Calculated properties

(010)-oriented Ta3Mo2Rh surface (#65), t_film = 13.4 Å
functional: r²SCAN+SOC
remark: doubtful: it includes the strain energy of another functional's geometry
γ_surf: 3.36 J m-2